a substrate-free Hf0.5Zr0.5O2 film with a thickness of 6 cation layers, cut parallel to the (010) plane of the polar Pca21 crystal (polarization along c, Hf and Zr in alternating planes, 2×1 cell, clean surfaces, 1 Sr substituting for Hf and 1 O vacancy per 53 Å² cell, dopants in the central layers) was studied in r²SCAN+rVV10 (remark: not checked against measurements; includes a lasting rearrangement of the host), where its mean effective co-ordination number of strontium equals 7.0, its average bond length d_avg at the Sr site equals 2.470 Å, its average Bader charge of Sr equals 1.60 e, its smallest separation between strontium and a vacant oxygen site equals 1.62 Å and its mean Δ(bond vector) far from dopants equals 0.05 Å.